## Ba₂Mg₆Si₂Ge (Amm2)
PBEsol results
V/N: 25.3 A^3/atom

## Sr₂AuN (P2₁/m), (110) facet, film thickness 8.9 Å
HSE06 results
calculated E_g: 0.43 eV